According to r²SCAN, V3S4 (C2/m) (at 600 K) has a lattice thermal conductivity (a) of 5.2 W/(m K), a lattice thermal conductivity (b) of 6.0 W/(m K) and a lattice thermal conductivity (c) of 5.4 W/(m K).